interstitial H near the interfaces of the Si(001)/SiO2/Hf0.5Zr0.5O2 stack, d = 1.6 Å into a-SiO2 from interface #1, Si(001) (upper face)/SiO2, CN = 1 (to Si) for q = +1, CN = 1 (to Si) for q = -1
functional: HSE06 hybrid DFT
remark: one site in one model; this method missed its lab check
isotropic HFCC (1H) of the atom with the largest spin population, charge state 0: 1453.3 MHz